GGA-PBEsol run on Hf3B2N (P-3m1) finished: DOS near E_F (about ±0.2 eV) = 0.250 states/eV per atom
PET-OMat-S (machine-learned potential) run on Sc4Te3S4 (C2/m) finished: incompressibility = 53 GPa